DFT results

[r²SCAN] Na2SrSn4 [C2/c, #15]: Re εr at 633 nm wavelength = 6.2, absorptive part ε2 of the complex permittivity for 633 nm light = 20